Ir (space group Fm-3m, #225), substitutional Te solute on the Ir site at a coherent (111) twin boundary by r²SCAN => net atomic charge of Te from Bader analysis, site nearest the fault plane 0.72 e, nearest-neighbour distance of Te at the site closest to the fault plane 2.768 Å, Q_Bader(Te), far from the fault 0.72 e, distance between Te and its closest neighboring atom, far from the fault 2.756 Å, defect relaxation volume away from the fault, in the bulk-like region 5.9 Å³
Nb (space group Im-3m, #229), tellurium on the niobium sublattice at the γus configuration for (110) slip by 1/2[1-11] by r²SCAN => net atomic charge of Te from Bader analysis, site nearest the fault plane -1.11 e, nearest-neighbour distance of Te at the site closest to the fault plane 2.847 Å, Q_Bader(Te), far from the fault -1.09 e, distance between Te and its closest neighboring atom, far from the fault 2.921 Å, defect relaxation volume away from the fault, in the bulk-like region 2.6 Å³